Computed values

formula  symmetry  case  theory  surface energy per unit area [J m⁻²]
TaW  Fd3̄m, no. 227  (100) face, top layer half a layer of TaW, then TaW  r²SCAN  3.7